DFT results

compound & symmetry & system & theory & remark & surface energy σ [J/m2] \\
\hline
ThB4 & P4/mbm & (100) surface & PBE & - & 2.32 \\
Rh2AlH2(105) surface & I4/mmm, tetragonal & - & PBE & - & 1.38 \\
BaAgGe & P63/mmc & (10-11) surface & PBE & - & 0.62 \\
A15 Mo3Al(211) surface & - & - & PBE & - & 2.87 \\
anti-CdI2-type disilver monofluoride(01-11) surface & - & - & r2SCAN+rVV10 & - & 0.83 \\
Nb3Ru2CuSn3(130) surface & Cc, monoclinic & - & r²SCAN & may be polar & 1.93 \\
BaUO4 (barium monouranate) & P21/c, monoclinic & (100) face & r2SCAN+rVV10 & may be polar & 2.36 \\
half-Heusler ZrRuSb(111) surface & - & - & r2SCAN+rVV10 & - & 1.65 \\
LuMoRu2(110) surface & Fm-3m, cubic & - & r2SCAN+rVV10 & - & 1.84 \\
LaAuSi & P-6m2 & (11-21) surface & r2SCAN+rVV10 & - & 1.42 \\
K3W2Co4As6(001) surface & I-4m2, tetragonal & another cut of the same face & r²SCAN & - & 0.59 \\
Ta7Mo2In(010) surface & Cmcm, orthorhombic & - & r2SCAN+rVV10 & - & 0.69 \\
BaTh2IrPt2(010) surface & Cmcm, orthorhombic & - & PBE & - & 0.18 \\
SrPdO2(101) surface & P4/mmm, tetragonal & - & r²SCAN & - & 1.21 \\
Ca5Si3(001) surface & I4/mcm, tetragonal & - & r²SCAN & - & 0.92 \\
WSi2O7(10-1) surface & P2, monoclinic & - & r2SCAN+rVV10 & - & 0.46 \\
TaAsS2(0001) surface & R-3m, rhombohedral & - & r²SCAN & - & 0.04 \\
LaMgSi(10-12) surface & P63/mmc, hexagonal & - & r²SCAN & - & 0.89 \\
AcSBr(10-13) surface & P63mc, hexagonal & - & r2SCAN+rVV10 & - & 0.48 \\
Ca6AlSbO2 & Fm-3m & (110) surface, another cut & r²SCAN & - & 1.21 \\
PtNbS2(10-11) surface & P-6m2, hexagonal & - & PBE & - & 0.97 \\
Th2Ge2As & I4/mmm & (001) surface & r2SCAN+rVV10 & - & 0.85 \\
LiYSi(30-31) surface & P-62m, hexagonal & - & r2SCAN+rVV10 & - & 1.42 \\
InAlS3(010) surface & Cmc21, orthorhombic & - & r2SCAN+rVV10 & - & 0.13 \\